DFT results

crystal  symmetry  theory  remark  energy relative to the composition-weighted average of CuAlO₂ and CuScO₂ in their R-3m forms [meV per atom]
Cu3ScAl2O6  C2/m  optB88-vdW  doubtful: it includes the strain energy of another functional's geometry  29.05